{"formula": "orthorhombic Fe3CuPtNi7", "sg": "Pmmm", "xc": "AM05", "N(E) within ~0.4 eV of EF [states/eV per atom]": 0.935, "spin polarization near the Fermi level [%]": -61.92, "maximum local spin moment [μ_B]": 2.901}